Computed values

BaO2F (R3m) by r2SCAN -> D(E) averaged from about 0.4 eV below to about 0.4 eV above EF 0.837 states/eV per atom